{"compound": "Au6Si", "space_group": "P4/mmm, No. 123", "system": "copper dopant on a gold site (Cu_{Au}) (site 2 of 3), 1 out of 24", "method": "DFT-PBEsol", "D(E) averaged from about 0.4 eV below to about 0.4 eV above E_F [states/eV per atom]": 0.313}
{"compound": "TaCo6Si6", "space_group": "P6/mmm", "method": "DFT-HSE06", "D(E) averaged from about 0.4 eV below to about 0.4 eV above E_F [states/eV per atom]": 0.260}
{"compound": "Zr3TaTe8", "space_group": "R-3m, No. 166", "method": "DFT (LDA)", "D(E) averaged from about 0.4 eV below to about 0.4 eV above E_F [states/eV per atom]": 0.456}
{"compound": "Ta8Cr", "space_group": "I4/mmm, No. 139", "system": "neutral vacancy on the tantalum sublattice (V_{Ta}) (14-fold site), supercell of 27 atoms", "method": "TM", "D(E) averaged from about 0.4 eV below to about 0.4 eV above E_F [states/eV per atom]": 1.265}
{"compound": "La2Pd3Ge5", "space_group": "C2/c, No. 15", "method": "HSEsol", "D(E) averaged from about 0.4 eV below to about 0.4 eV above E_F [states/eV per atom]": 0.279}
{"compound": "VGa3", "space_group": "I4/mmm, No. 139", "system": "mercury dopant on a gallium site (Hg_{Ga}) (site 2 of 2), 1 out of 27", "method": "r2SCAN+rVV10", "D(E) averaged from about 0.4 eV below to about 0.4 eV above E_F [states/eV per atom]": 0.277}
{"compound": "CaMg5Sc4", "space_group": "P4/mmm", "method": "r2SCAN+D3(BJ)-ATM", "D(E) averaged from about 0.4 eV below to about 0.4 eV above E_F [states/eV per atom]": 0.947}
{"compound": "Zr5Ge4", "space_group": "P63/mcm", "system": "Ta substituting for Zr (7-fold site), 1 in 20", "method": "r2SCAN+SOC", "D(E) averaged from about 0.4 eV below to about 0.4 eV above E_F [states/eV per atom]": 0.441}
{"compound": "Hf4Nb2Al3C3", "space_group": "C2/c, No. 15", "method": "r2SCAN+SOC", "D(E) averaged from about 0.4 eV below to about 0.4 eV above E_F [states/eV per atom]": 0.332}
{"compound": "NbNi5", "space_group": "F-43m, No. 216", "method": "optB88-vdW", "D(E) averaged from about 0.4 eV below to about 0.4 eV above E_F [states/eV per atom]": 0.941}
{"compound": "YScTe", "space_group": "P4/nmm, No. 129", "system": "neutral scandium-on-yttrium antisite (Sc_{Y}), supercell of 24 atoms", "method": "DFT-r2SCAN", "D(E) averaged from about 0.4 eV below to about 0.4 eV above E_F [states/eV per atom]": 0.811}
{"compound": "Au4AgCu2", "space_group": "Pbam, No. 55", "system": "lithium dopant on a gold site (Li_{Au}) (12-fold site), 1 out of 16", "method": "MS-PBEl", "D(E) averaged from about 0.4 eV below to about 0.4 eV above E_F [states/eV per atom]": 0.300}
{"compound": "LiRuO3", "space_group": "R-3c, No. 167", "system": "sodium dopant on a lithium site (Na_{Li}), 1 out of 8", "method": "DFT-HSE06", "remark": "doubtful: a missing or small moment may come from starting with too little spin, or none", "D(E) averaged from about 0.4 eV below to about 0.4 eV above E_F [states/eV per atom]": 0.407}
{"compound": "Rh2NiGe", "space_group": "Fm-3m, No. 225", "method": "r2SCAN+rVV10", "D(E) averaged from about 0.4 eV below to about 0.4 eV above E_F [states/eV per atom]": 0.876, "near-E_F spin polarization [%]": -65.68, "maximum spin magnetic moment on a single atom [μB]": 0.824}
{"compound": "SrCa2Cu3O6", "space_group": "C2/m, No. 12", "method": "HSE12s+SOC", "D(E) averaged from about 0.4 eV below to about 0.4 eV above E_F [states/eV per atom]": 0.147, "E_mix (ref. SrCuO2 and CaCuO2, both P4/mmm) [meV/atom]": 9.034}
{"compound": "VW5Mo6", "space_group": "Immm, No. 71", "method": "r2SCAN+SOC", "D(E) averaged from about 0.4 eV below to about 0.4 eV above E_F [states/eV per atom]": 0.452}
{"compound": "NiAgCu2", "space_group": "I4/mmm, No. 139", "system": "neutral copper-on-silver antisite (Cu_{Ag}), supercell of 32 atoms", "method": "r2SCAN+rVV10", "D(E) averaged from about 0.4 eV below to about 0.4 eV above E_F [states/eV per atom]": 0.593}
{"compound": "Ir4Zn3Si", "space_group": "I4/mmm, No. 139", "system": "copper dopant on a zinc site (Cu_{Zn}) (14-fold site), 1 out of 12", "method": "DFT-HSE06", "D(E) averaged from about 0.4 eV below to about 0.4 eV above E_F [states/eV per atom]": 0.229}
{"compound": "RuCoPbO6", "space_group": "P312, No. 149", "system": "neutral hydrogen interstitial (H_{i}), supercell of 27 atoms", "method": "DFT-r2SCAN", "D(E) averaged from about 0.4 eV below to about 0.4 eV above E_F [states/eV per atom]": 0.328, "near-E_F spin polarization [%]": 54.80, "net magnetic moment of the simulation cell (spin only) [μB]": 4.47, "maximum spin magnetic moment on a single atom [μB]": 1.135}
{"compound": "PtAu3", "space_group": "Pmm2, No. 25", "system": "palladium dopant on a gold site (Pd_{Au}) (site 1 of 3), 1 out of 24", "method": "DFT-r2SCAN", "D(E) averaged from about 0.4 eV below to about 0.4 eV above E_F [states/eV per atom]": 0.421}
{"compound": "Hf6Zr2Mn", "space_group": "P-62m, No. 189", "system": "titanium dopant on a zirconium site (Ti_{Zr}), 1 out of 6", "method": "DFT-PBEsol", "D(E) averaged from about 0.4 eV below to about 0.4 eV above E_F [states/eV per atom]": 1.139}
{"compound": "ordered Mg0.5Zn1.5Ga", "space_group": "Immm, No. 71", "system": "calcium dopant on a magnesium site (Ca_{Mg}), 1 out of 6", "method": "DFT-HSE06", "D(E) averaged from about 0.4 eV below to about 0.4 eV above E_F [states/eV per atom]": 0.234}
{"compound": "HfTa3C2", "space_group": "P-3m1, No. 164", "system": "titanium dopant on a hafnium site (Ti_{Hf}), 1 out of 6", "method": "DFT-PBEsol", "D(E) averaged from about 0.4 eV below to about 0.4 eV above E_F [states/eV per atom]": 0.538}
{"compound": "HfZrFe2Cu", "space_group": "Cc, No. 9", "method": "DFT (LDA)", "D(E) averaged from about 0.4 eV below to about 0.4 eV above E_F [states/eV per atom]": 1.095}